Crystal  Symmetry  Theory  Calculated band-gap energy [eV]
hexagonal Ba2PtCuSb2  P-6m2, No. 187  DFT (PBEsol)  0.00
trigonal Pb2NiF6  P-3, No. 147  BEEF-vdW  1.74